Simulation summary

formula & system & theory & remark & result \\
\hline
clean W(110) & (cyclopentadienyl)tris(dimethylamido)hafnium adsorbed on a full inhibitor layer of aniline (bound by aniline → C6H6N* + ½ H2; 2.0 per nm²), less one molecule per cell,, 1.48 nm² surface unit cell & transition-state theory on optB88-vdW//r2SCAN+rVV10 & not checked against measurements; with estimated vibrations & Arrhenius activation energy of molecular desorption (250 °C) 2.00 eV; log10 of the rate constant of molecular desorption in s⁻¹ (150 °C) 0.2; log10 of the rate constant of molecular desorption in s⁻¹ (250 °C) 4.8; log10 of the rate constant of molecular desorption in s⁻¹ (350 °C) 7.8 \\
a-Al$_2$O$_3$ slab with 7.2 surface OH per nm² & MoO2Cl2 adsorbed on a full inhibitor layer of 1,2-ethanedithiol (bound by ethanedithiol + OH* → C2H5S2* + H2O; 2.7 per nm²), 1.11 nm² surface unit cell & transition-state theory on optB88-vdW//r2SCAN+rVV10 & not checked against measurements; one patch of a glass that a learned potential made; the slab has a lower form; with estimated vibrations & Arrhenius activation energy of molecular desorption (400 °C) 1.02 eV; log10 of the rate constant of molecular desorption in s⁻¹ (250 °C) 8.8; log10 of the rate constant of molecular desorption in s⁻¹ (400 °C) 11.0; log10 of the rate constant of molecular desorption in s⁻¹ (550 °C) 12.4 \\
clean C54-TiSi$_2$(001) & tetrakis(dimethylamido)hafnium adsorbed, 1.57 nm² surface unit cell & transition-state theory on rev-vdW-DF2//r2SCAN+rVV10 & not checked against measurements; the slab has a lower form & Arrhenius activation energy of molecular desorption (250 °C) 3.09 eV; log10 of the rate constant of molecular desorption in s⁻¹ (150 °C) -13.1; log10 of the rate constant of molecular desorption in s⁻¹ (250 °C) -6.0; log10 of the rate constant of molecular desorption in s⁻¹ (350 °C) -1.3; log10 of the rate constant of molecular desorption in s⁻¹ (450 °C) 2.1 \\
a-SiO$_2$ slab with 4.1 surface OH per nm² & bis(ethylcyclopentadienyl)ruthenium adsorbed on a full inhibitor layer of butyltrihydroxysilane (bound by Si(nBu)(OH)3 + H* → SiC4H11O2* + H2O; 2.8 per nm²), less one molecule per cell,, 1.45 nm² surface unit cell & transition-state theory on HSE06-D3(BJ)//r2SCAN+rVV10 & not checked against measurements; one patch of a glass that a learned potential made; the slab has a lower form; with estimated vibrations & Arrhenius activation energy of molecular desorption (250 °C) 0.99 eV; log10 of the rate constant of molecular desorption in s⁻¹ (150 °C) 6.4; log10 of the rate constant of molecular desorption in s⁻¹ (250 °C) 8.7; log10 of the rate constant of molecular desorption in s⁻¹ (350 °C) 10.2 \\
amorphous Si$_3$N$_4$, surface groups: 4.3 NH$_2$/nm² + 4.3 NH/nm² & tetrakis(dimethylamido)titanium adsorbed on a full inhibitor layer of acetylacetone (enol) (bound by Hacac + NH2* → C5H7O2* + NH3; 3.4 per nm²), 1.16 nm² surface unit cell & transition-state theory on ωB97M-V//r2SCAN+rVV10 & not checked against measurements; one patch of a glass that a learned potential made; the slab has a lower form; with estimated vibrations & Arrhenius activation energy of molecular desorption (250 °C) 0.71 eV; log10 of the rate constant of molecular desorption in s⁻¹ (150 °C) 10.4; log10 of the rate constant of molecular desorption in s⁻¹ (250 °C) 12.0; log10 of the rate constant of molecular desorption in s⁻¹ (350 °C) 13.1 \\
bare Mo(110) & triisobutylaluminium adsorbed, 1.54 nm² cell & transition-state theory on rev-vdW-DF2//r2SCAN+rVV10 & this method missed its lab check on desorption & Arrhenius activation energy of molecular desorption (250 °C) 2.64 eV; log10 of the rate constant of molecular desorption in s⁻¹ (150 °C) -10.7; log10 of the rate constant of molecular desorption in s⁻¹ (250 °C) -4.7; log10 of the rate constant of molecular desorption in s⁻¹ (350 °C) -0.6; log10 of the rate constant of molecular desorption in s⁻¹ (450 °C) 2.3 \\
clean Ru(0001) & benzaldehyde adsorbed, 1.01 nm² surface unit cell & transition-state theory on r2SCAN+rVV10 & - & Arrhenius activation energy of molecular desorption (250 °C) 3.85 eV; log10 of the prefactor of molecular desorption in s⁻¹ (250 °C) 19.7; log10 of the rate constant of molecular desorption in s⁻¹ (150 °C) -26.2; log10 of the rate constant of molecular desorption in s⁻¹ (250 °C) -17.4; log10 of the rate constant of molecular desorption in s⁻¹ (350 °C) -11.5; log10 of the rate constant of molecular desorption in s⁻¹ (450 °C) -7.2 \\
hydroxylated monoclinic ZrO2(-111), with 4.5 bridging OH per nm² & MoOCl4 adsorbed, 1.33 nm² cell & transition-state theory on optB88-vdW//r2SCAN+rVV10 & not checked against measurements; includes a rearrangement of the surface & Arrhenius activation energy of molecular desorption (250 °C) 2.10 eV; log10 of the rate constant of molecular desorption in s⁻¹ (150 °C) -6.7; log10 of the rate constant of molecular desorption in s⁻¹ (250 °C) -1.9; log10 of the rate constant of molecular desorption in s⁻¹ (350 °C) 1.3; log10 of the rate constant of molecular desorption in s⁻¹ (450 °C) 3.6 \\
a-HfO$_2$ slab with 6.7 surface OH per nm² & tetrakis(dimethylamido)hafnium adsorbed on a full inhibitor layer of hexanethiol (bound by HexSH + OH* → C6H13S* + H2O; 4.2 per nm²), 1.19 nm² surface unit cell & transition-state theory on ωB97M-V//r2SCAN+rVV10 & not checked against measurements; one patch of a glass that a learned potential made; with estimated vibrations & Arrhenius activation energy of molecular desorption (250 °C) 0.76 eV; log10 of the rate constant of molecular desorption in s⁻¹ (150 °C) 10.0; log10 of the rate constant of molecular desorption in s⁻¹ (250 °C) 11.8; log10 of the rate constant of molecular desorption in s⁻¹ (350 °C) 12.9 \\
a-Ta$_2$O$_5$ slab with 4.7 surface OH per nm² & MoCl5 adsorbed on a full inhibitor layer of butanethiol (bound by BuSH + OH* → C4H9S* + H2O; 3.1 per nm²), 1.27 nm² surface unit cell & transition-state theory on HSE06-D3(BJ)//r2SCAN+rVV10 & not checked against measurements; one patch of a glass that a learned potential made; other bonds change too; the slab has a lower form; with estimated vibrations & Arrhenius activation energy of molecular desorption (400 °C) 1.35 eV; log10 of the rate constant of molecular desorption in s⁻¹ (250 °C) 3.9; log10 of the rate constant of molecular desorption in s⁻¹ (400 °C) 6.8; log10 of the rate constant of molecular desorption in s⁻¹ (550 °C) 8.6 \\
clean (100)-oriented TiN surface & bis(ethylbenzene)molybdenum adsorbed on a full inhibitor layer of aniline (bound by aniline → C6H6N* + ½ H2; 4.5 per nm²), 1.78 nm² surface unit cell & transition-state theory on r2SCAN+rVV10 & not checked against measurements; a structure isn't fully relaxed; with estimated vibrations & Arrhenius activation energy of molecular desorption (250 °C) 0.58 eV; log10 of the prefactor of molecular desorption in s⁻¹ (250 °C) 18.4; log10 of the rate constant of molecular desorption in s⁻¹ (150 °C) 11.5; log10 of the rate constant of molecular desorption in s⁻¹ (250 °C) 12.9 \\
clean Cu(111) & trimethoxy(phenyl)silane adsorbed, 1.48 nm² surface unit cell & transition-state theory on r2SCAN+rVV10 & - & Arrhenius activation energy of molecular desorption (250 °C) 1.49 eV; log10 of the prefactor of molecular desorption in s⁻¹ (250 °C) 19.3; log10 of the rate constant of molecular desorption in s⁻¹ (150 °C) 1.6; log10 of the rate constant of molecular desorption in s⁻¹ (250 °C) 5.0; log10 of the rate constant of molecular desorption in s⁻¹ (350 °C) 7.3; log10 of the rate constant of molecular desorption in s⁻¹ (450 °C) 8.9 \\